First-principles data

formula  system  method  remark  result
amorphous In-Ga-Zn oxide (In:Ga:Zn = 10:1:1)  O atom (bonded to 3 In; 3.00 Å from the defect) at an O vacancy (charge 0; the missing O was bonded to 3 In; nearest metals In at 1.8 Å, In at 2.3 Å, In at 2.3 Å, In at 3.1 Å and In at 3.6 Å)  HSE06 on r2SCAN geometries  such values missed their lab check; a learned potential made the glass; it may ionize in a larger cell  ¹⁷O quadrupole coupling C_Q (eQV_zz/h) 4.68 MHz
amorphous HfO2 sandwiched between TaN(001) electrodes  Ta atom (bonded to 1 O at 2.13 Å, 5 N at 2.22 to 2.30 Å and 1 Ta at 2.80 Å; in the electrode's outer plane) in a stack  PBEsol ΔSCF on r2SCAN geometries  atoms' shifts narrowly missed their lab check; one small model of the interface  EB^F(Ta 4f, solid) − EB^V(Ta 4f, TaF5 gas) -11.39 eV; EB(Ta 4f) − mean EB(Ta 4f, electrode interior) -0.06 eV; initial-state Ta 4f binding-energy shift with respect to the average line position in the electrode interior -0.04 eV; final-state component of the Ta 4f CLS (vs. mean line in the electrode interior) -0.02 eV
amorphous ternary oxide containing indium and zinc in a mole ratio of 1 to 3  Zn atom (bonded to 5 O at 1.95 to 2.45 Å), quenched structure 2, no defects  r²SCAN  such values missed their lab check; a learned potential made the glass  ⁶⁷Zn C_Q -21.8 MHz; asymmetry parameter of the nuclear quadrupole interaction 0.19
amorphous In-Ga-Zn-O (In:Ga:Zn = 4:2:3)  O atom (bonded to 1 In and 2 Ga; 3.39 Å from the defect) at an O vacancy holding one H (charge +1; as H on metal; the missing O was bonded to 2 In and 2 Ga; nearest metals Ga at 1.8 Å, Ga at 2.1 Å, In at 2.5 Å, In at 2.5 Å and Zn at 3.2 Å)  r²SCAN  not checked against measurements; a learned potential made the glass; without the cell's charged background, about 0.2 eV higher per unit of positive charge; with the core hole its sign may differ  O 1s XPS binding energy shift (initial-state approximation) referenced to the mean of all O sites in the defect-free film 0.53 eV; initial-state O 1s core-level binding energy shift relative to the same atom in the defect-free structure 0.04 eV